Simulation summary

[r2SCAN] Cu14ZnIn (P4/mmm): density = 9.13 g cm⁻³, E_compound − E_competing phases = 25 meV per atom, cohesive energy = 3.65 eV/atom, N(EF) = 0.29 per eV per atom
[r2SCAN] Ca2ZnAs2 (Cmc21): density = 4.14 g cm⁻³, E_compound − E_competing phases = -69 meV per atom, cohesive energy = 3.44 eV/atom
[r2SCAN+rVV10] La4Se2Cl3 (P-3m1): density = 5.41 g cm⁻³, E_compound − E_competing phases = 35 meV per atom, cohesive energy = 5.18 eV/atom, N(EF) = 0.46 per eV per atom
[r2SCAN+rVV10] ZrIrSi (Pnma): density = 10.83 g cm⁻³, E_compound − E_competing phases = -119 meV per atom, cohesive energy = 7.33 eV/atom, N(EF) = 0.56 per eV per atom